compound	space group	system	method	magnetic moment [Bohr magnetons per atom]
cubic calcium ruthenium trioxide	-	at 2.5 GPa	GGA-PBEsol	0.27
RuIrCo	P3m1	-	GGA-PBEsol	0.00